| formula | space group | method | result |
|---|---|---|---|
| SnSi5 | C2/m, no. 12 | GFN1-xTB (tight binding) | volume 23.4 Å³ per atom |
| LiAsF6 (lithium hexafluoroarsenate(V)) | R-3, no. 148 | PBE0@PBE | calculated smallest direct gap 8.365 eV |